Simulation summary

rev-vdW-DF2 gives W-substituted tetragonal MoSi2(110) (one Mo site, 0.1 Å below the Mo/Si-terminated surface) a z(W) − z(top atoms of clean surface) of -0.11 angstrom, a deviation of the tungsten atom from the regular lattice position of 0.01 angstrom, a r(W–nearest Si) of 2.51 angstrom, a partial charge on W from Bader analysis of 0.00 e and a greatest distance moved by a host atom of 0.02 angstrom.

rev-vdW-DF2 gives one substitutional tungsten atom on the titanium sublattice 4.6 Å beneath the Si/Ti-terminated (131) facet of TiSi2 in the C54 structure (c > b > a cell setting) a z(W) − z(top atoms of clean surface) of -4.60 angstrom, a deviation of the tungsten atom from the regular lattice position of 0.01 angstrom, a r(W–nearest Si) of 2.55 angstrom, a partial charge on W from Bader analysis of 0.08 e and a greatest distance moved by a host atom of 0.05 angstrom.

rev-vdW-DF2 gives the Rh(110) slab with a single W-for-Rh substitution at 5.2 Å depth a z(W) − z(top atoms of clean surface) of -5.24 angstrom, a deviation of the tungsten atom from the regular lattice position of 0.01 angstrom, a r(W–nearest Rh) of 2.64 angstrom, a partial charge on W from Bader analysis of 1.08 e and a greatest distance moved by a host atom of 0.05 angstrom.